Calculated properties

rhombohedral ordered Hf0.5Zr0.5O2 (R-3m, no. 166) / HSE06 / computed E_g 5.1 eV
AlGa3N4 (P3m1), -0.75% uniaxial strain along [11-20] / PBE / directional harmonic mean hole mass ⟨1/m_h*⟩⁻¹ 0.533 mₑ